First-principles data

MgAlBO4 (P21) was studied in r2SCAN, where its ΔE_f equals -3.0 eV/atom. triclinic Zn8Ga3CrO8N4 (P1, No. 1) was studied in r2SCAN, where its ρ_calc equals 5.72 g/cm³, its formation energy ΔE_cp relative to the most competing phases equals 68 meV atom⁻¹, its energy of cohesion equals 4.00 eV/atom and its electronic density of states at the Fermi level N(E_F) equals 0.03 per eV per atom. BaMn15S16 (Cm) was studied in r2SCAN, where its maximum magnetic moment on an individual atom equals 4.18 μB, its saturation magnetic polarisation J_s equals 0.08 T and its min(E_non-FM) − E_FM equals -158 meV per magnetic atom. trigonal MgZn2As2 (P-3m1, No. 164) was studied in r2SCAN, where its theoretical electronic band gap equals 0.5 eV. Within r2SCAN, the monoclinic Zn12As7Te2 (40-1) surface (C2/m, No. 12) is found to have a workfunction of 5.1 eV. Within r2SCAN, orthorhombic rubidium dititanate (Rb2Ti2O5) (Pbam, No. 55) is found to have a cell volume per atom of 15 A^3/atom. Within r2SCAN, the (221) surface of Ti2TcAl (Cmcm) is found to have a workfunction of 4.5 eV. Within r2SCAN, tetragonal Ru2TiAl (P4/mmm, No. 123) is found to have an incompressibility of 226 GPa. Within r2SCAN, the tetragonal ZrSiSb (001) surface (P4/nmm, No. 129) (remark: on (001), next to Sb) is found to have an energy barrier for dissociating gaseous H2 on the surface (r²SCAN) of 0.93 eV, a H2 dissociation TS energy (r2SCAN) of 0.93 eV and a r2SCAN dissociative adsorption energy of H2 (adjacent fragments) of -0.09 eV. tetragonal Ba2HfNb4O9 (P4/mmm, No. 123) was studied in r2SCAN, where its cell volume per atom equals 14 A^3/atom. Within r2SCAN, MnRhPo (F-43m) is found to have a magnetization M of 1.4 μB/atom. RbHg4In2Ga3Se6S6 (P1) was studied in r2SCAN, where its magnetization M equals 0.0 μB/atom. Within r2SCAN, tetragonal CuAlSn2P4 (I-4, No. 82) is found to have an incompressibility of 80 GPa. the orthorhombic TiMoB3 (010) surface (Cmcm, No. 63) was studied in r2SCAN, where its surface energy equals 3.3 J m⁻². Within HSE06, HoGa2 (Imma) (remark: 4f levels left out) is found to have a theoretical electronic band gap of 0.0 eV. cubic La3Bi5O12 (I-43m, No. 217) was studied in r2SCAN+U, where its ΔE_f equals -2.3 eV/atom.